[r²SCAN] amorphous InGaZnO4 cooled from the melt at 270 K/ps, O atom (bonded to 1 In, 1 Ga and 2 Zn; 2.50 Å from the defect) at an O vacancy holding two H (charge 0; as two H on metals; the missing O was bonded to 2 In and 2 Ga; nearest metals Ga at 1.8 Å, In at 2.1 Å, Ga at 2.4 Å, In at 2.5 Å and In at 3.6 Å) (remark: such values missed their lab check; a learned potential made the glass; the sign means little, as η is near 1): ¹⁷O quadrupolar coupling constant C_Q = 4.90 MHz, EFG asymmetry parameter η = 0.93